Calculated properties

HSE06 on r²SCAN geometries run on amorphous Ga-Zn mixed oxide with a molar Ga-to-Zn ratio of 5:1, O atom (bonded to 2 Ga and 1 Zn at 1.81 to 2.02 Å), defect-free, quenched sample 3 (remark: such values missed their lab check; a learned potential made the glass) finished: ¹⁷O quadrupole coupling C_Q (eQV_zz/h) = 4.15 MHz